First-principles data

HSE06 on r2SCAN+rVV10 geometries gives an antipolar o-HfO₂ (100) film (Pbca, freestanding, 6 cation layers thick) (indexed on a 10.0 × 5.2 × 5.0 Å cell, with 2 × (O replaced by NH) on each face per 26 Å² cell) (remark: not checked against measurements; sensitive to the arrangement of H; the k-mesh can miss a band edge) an average ionization potential of the two surfaces of 6.18 eV, an electron affinity referenced to the mean vacuum level of the two surfaces of 1.58 eV and a calculated band gap (counting any surface states) of 4.6 eV.

one-shot HSE06 on r2SCAN+rVV10 orbitals and geometries gives a free-standing (001) film of 6 cation layers cut from polar orthorhombic (Pca21) HfO2 (polar axis c, 1×2 cell, with 2 × (OH⁻ added on the positive face and H⁺ added on the negative face), doped with 1 Ti for Hf per 52 Å² cell, dopants in the outermost cation layer at the polarization's negative face) (remark: not checked against measurements; sensitive to the arrangement of H; the k-mesh can miss a band edge) an ionisation energy EI on the P+ side of 7.64 eV, an ionisation potential at the negatively polarised face of 6.58 eV, an electron affinity of the positive polar surface of 2.36 eV, an electron affinity (EA) on the face with negative polarisation charge of 1.30 eV and a calculated band gap (counting any surface states) of 5.3 eV.

one-shot HSE06 on r2SCAN+rVV10 orbitals and geometries predicts that a free-standing (100) film of 8 cation layers cut from polar orthorhombic (Pca21) Hf0.5Zr0.5O2 (polar axis c, Hf and Zr in alternate planes, bare) (remark: not checked against measurements; the k-mesh can miss a band edge) has an ionisation energy EI on the P+ side of 8.06 eV, an ionisation potential at the negatively polarised face of 8.36 eV, an electron affinity of the positive polar surface of 3.04 eV, an electron affinity (EA) on the face with negative polarisation charge of 3.33 eV and a calculated band gap (counting any surface states) of 5.0 eV.

HSE06 on r2SCAN+rVV10 geometries predicts that a free-standing (001) film of 6 cation layers cut from polar orthorhombic (Pca21) ZrO2 (polar axis c, with 2 × (O added as a peroxide) on each face per 27 Å² cell, faces named by its polarization as cut) (remark: not checked against measurements; the film left that phase as it relaxed, and what it became depends on the search; the k-mesh can miss a band edge) has an ionisation energy EI on the P+ side of 8.55 eV, an ionisation potential at the negatively polarised face of 8.55 eV, an electron affinity of the positive polar surface of 4.09 eV, an electron affinity (EA) on the face with negative polarisation charge of 4.10 eV and a calculated band gap (counting any surface states) of 4.5 eV.

r2SCAN+rVV10 gives a free-standing (100) film of 6 cation layers cut from brookite (Pbca) TiO2 (indexed on a 9.2 × 5.4 × 5.1 Å cell, at -2% biaxial strain, bare) (remark: the same calculation in HSE06 missed its lab check; the k-mesh can miss a band edge) a bulk-referenced ionization potential (average of the two surfaces) of 7.93 eV.